Simulation summary

| compound | space group | functional | HSE06 refractive index | birefringence at the HSE06 level | lab value |
|---|---|---|---|---|---|
| lithium magnesium germanate | #13 | HSE06, on the structure from r2SCAN, of the electrons alone, at long wavelengths | 1.793 | 0.048 | - |
| Cs2LiInF6 | Fm-3m | HSE06, on the structure from r2SCAN, of the electrons alone | 1.519 | 0.000 | - |
| RbCl3 | #166 | HSE06, on the structure from r2SCAN+rVV10, of the electrons alone, at long wavelengths | 1.812 | 0.709 | - |
| NaLi3(SO4)2 | #147 | HSE06, on the structure from r2SCAN, of the electrons alone, at long wavelengths | 1.535 | 0.001 | - |
| MgHfF6 | #148 | HSE06, on the structure from r2SCAN, of the electrons alone, at long wavelengths | 1.386 | 0.001 | - |
| Na2O2 | Immm | HSE06, on the structure from r2SCAN+rVV10, of the electrons alone, at long wavelengths | 1.481 | 0.151 | - |
| SrZrN2 | #166 | HSE06, on the structure from r2SCAN, of the electrons alone, at long wavelengths | 2.792 | 0.201 | - |
| Na2CaSiO4 | P213 | HSE06, on the structure from r2SCAN, of the electrons alone, at long wavelengths | 1.607 | 0.000 | refractive index 1.6 (single crystal, at 589 nm, 298 K) |